Computed values

Crystal & Space group & System & Functional & Remark & Result \\
\hline
CdPbS₂ & P3m1 & under 2 GPa & r2SCAN meta-GGA & doubtful & directional harmonic mean hole mass ⟨1/mh*⟩⁻¹ 0.661 mₑ \\
ordered Si₀.₅Ge₁.₅N₂O & P1 & -1.6% uniaxial deformation along [010] & DFT (PBE) & doubtful & directional harmonic mean hole mass ⟨1/mh*⟩⁻¹ 2.474 mₑ \\
MoW₂N₃ & P3m1 & (0001) in-plane biaxial strain of +1% & DFT (PBE) & - & V/N 12 Å³/atom \\
Fe5Co3 & Im-3m & - & DFT (PBEsol) & - & lattice parameter a 5.604 Å; ρ 8.606 g/cm^3; average distance from each atom to its closest neighbor 2.427 Å; minimum first-shell distance around Fe 2.427 Å; maximum first-shell bond length around iron 2.427 Å \\
Zn₂Cd₄SSe₅ & P3m1 & - & MACE-MPA-0 (machine-learned potential) & - & lowest zone-center optical phonon frequency (negative if imaginary) 22.16 cm^-1 \\
Hg₅Ca & P6/mmm & - & DFT (PBEsol) & - & enthalpy of formation -0.2 eV atom⁻¹ \\
ordered Sn₀.₇₅Ge₀.₂₅O & Cm & - & DFT (PBEsol) & - & directional harmonic mean hole mass ⟨1/mh*⟩⁻¹ 1.144 mₑ \\
MnSbSe₂I & C2/m & ferromagnetic configuration & r2SCAN meta-GGA & - & highest spin moment of any atom 4.450 μ_B \\